Within r²SCAN+U+rVV10, monoclinic TiSiO3 (C2/m) is found to have a ρ of 3.38 g/cm³ and an energy above the convex hull of competing phases of 99 meV per atom.

rhombohedral Cu17Sn2 (R-3m) was studied in DFT-r2SCAN, where its ρ equals 8.85 g/cm³, its energy above the convex hull of competing phases equals 103 meV per atom, its E_coh equals 3.72 eV per atom and its density of states at the Fermi energy equals 0.35 per eV per atom.

Within r²SCAN+U+rVV10, normal spinel CoGa2O4 is found to have a calculated direct band gap of 2.92 eV.

triclinic AuHf7O16 (P1) was studied in DFT-r2SCAN, where its magnetization M equals 0.1 μ_B/atom.

Within DFT-r2SCAN, orthorhombic MnFeAl4 (Cmmm) is found to have a ρ of 4.42 g/cm³, an E_coh of 3.91 eV per atom and a density of states at the Fermi energy of 0.293 per eV per atom.

orthorhombic perovskite CaTiO3 was studied in DFT-r2SCAN, where its weighted surface energy γ̄ (Wulff shape) equals 1.18 J m⁻², its area fraction of the dominant facet family in the Wulff shape equals 46 %, its flatness of the Wulff construction equals 1.003, its elongation of the Wulff shape equals 1, its particle sphericity from the Wulff construction equals 0.94 and its formation energy of a 5 nm nanoparticle equals -3.342 eV per atom.

Within DFT-r2SCAN, orthorhombic Ti2Nb3B6 (Cmmm) is found to have a ρ of 6.34 g/cm³, an energy above the convex hull of competing phases of 19 meV per atom, an E_coh of 6.90 eV per atom and a density of states at the Fermi energy of 0.20 per eV per atom.

The (001) surface of BaMg3Ga (I4mm) (slab: large) was studied in DFT-r2SCAN, where its O adsorption energy (r2SCAN) equals -2.30 eV.

alpha-BaZn2As2 (Pnma) was studied in DFT-HSE06, where its calculated direct band gap equals 0.78 eV.

A (100) slab of normal spinel MgAl2O4 (against: GaN) was studied in band alignment in G0W0 (on r²SCAN's bands), where its E_CBM − E_CBM(GaN) at the G₀W₀ level equals 3.53 eV, its one-shot GW hole barrier ΔE_v from GaN equals 1.71 eV and its minimum carrier injection barrier from GaN in G0W0 equals 1.71 eV.

Within r²SCAN+rVV10, a (112) slab of tetragonal Hf2Pt3 (I4/mmm) is found to have a work function Φ of 4.2 eV.

A neutral N vacancy in La2AgN (Cmcm) (N-rich) was studied in DFT-r2SCAN, where its energy of formation equals 3.1 eV.

defect chalcopyrite ZnGa2Se4 was studied in the study of doping limits (r²SCAN+rVV10, against HSE06's band edges), where its n-type doping limit below the conduction band minimum equals 0.52 eV, its lowest Fermi level attainable by p-type doping, referenced to the VBM equals 0.64 eV and its max(n-type doping limit below CBM, p-type doping limit above VBM) equals 0.64 eV.

Within DFT-r2SCAN, orthorhombic K2UOS3 (Immm) is found to have a magnetization M of 0.0 μ_B/atom.

Within r²SCAN, against HSE06's band edges, an interstitial Co atom (Co_i) in monoclinic ScGa7N8 (Cm) is found to have a donor ionization energy ΔE_D from the conduction band edge of 0.12 eV and an energy separation between the deepest defect level and the nearest band edge of 1.53 eV.

Within an optimally tuned hybrid (PBE-based), monoclinic Cu2Ga2Se3S (C2) is found to have an optimally tuned short-range exact-exchange fraction of 25.5 % and a spread of the Wannier function used for tuning of 4.13 Å².